{"compound": "gaseous Al(SiMe3)Cl2", "system": "name: dichloro(trimethylsilyl)aluminium", "method": "ωB97X-D3(BJ)", "energy of zero-point vibrations [eV]": 3.147}
{"compound": "gaseous GeF4(SMe2)⁺", "system": "doublet, in loosely held pieces, cation of: (dimethyl sulfide)tetrafluorogermanium", "method": "ωB97X-D3(BJ)", "energy of zero-point vibrations [eV]": 2.336}
{"compound": "gaseous SbH2I⁺", "system": "doublet, cation of: dihydridoiodoantimony", "method": "ωB97X-D3(BJ)", "energy of zero-point vibrations [eV]": 0.383}
{"compound": "gaseous HfCl3(NSi2H6)⁺", "system": "doublet, cation of: trichloro(disilylamido)hafnium", "method": "ωB97X-D3(BJ)", "energy of zero-point vibrations [eV]": 1.614}
{"compound": "gaseous W(NtBu)(NMe2)2⁺", "system": "doublet, cation of: (tert-butylimido)bis(dimethylamido)tungsten", "method": "ωB97X-D3(BJ)", "energy of zero-point vibrations [eV]": 7.987}
{"compound": "gaseous Sc(NH2)2⁻", "system": "singlet, anion of: diamidoscandium", "method": "ωB97X-D3(BJ)", "energy of zero-point vibrations [eV]": 1.254, "min. harmonic vib. freq. [cm⁻¹]": 95, "maximum harmonic vibrational wavenumber [cm⁻¹]": 3635}
{"compound": "gaseous ZnEt(OMe)⁻", "system": "doublet, anion of: ethyl(methoxo)zinc", "method": "ωB97X-D3(BJ)", "remark": "the ion is at best metastable", "energy of zero-point vibrations [eV]": 2.811}
{"compound": "gaseous TiCpH2", "system": "name: (cyclopentadienyl)dihydridotitanium", "method": "ωB97X-D3(BJ)", "energy of zero-point vibrations [eV]": 2.591}
{"compound": "gaseous Ta(iPr)F4⁺", "system": "doublet, cation of: tetrafluoro(isopropyl)tantalum", "method": "ωB97X-D3(BJ)", "energy of zero-point vibrations [eV]": 2.742}
{"compound": "gaseous GaCl2(OCH2CF3)⁺", "system": "doublet, cation of: dichloro(2,2,2-trifluoroethoxo)gallium", "method": "ωB97X-D3(BJ)", "energy of zero-point vibrations [eV]": 1.305}
{"compound": "gaseous OsOF3", "system": "name: trifluorooxoosmium", "method": "ωB97X-D3(BJ)", "energy of zero-point vibrations [eV]": 0.269, "min. harmonic vib. freq. [cm⁻¹]": 93, "maximum harmonic vibrational wavenumber [cm⁻¹]": 1132}
{"compound": "gaseous GaMe2(NSi2H6)⁻", "system": "doublet, anion of: (disilylamido)dimethylgallium", "method": "ωB97X-D3(BJ)", "energy of zero-point vibrations [eV]": 3.468}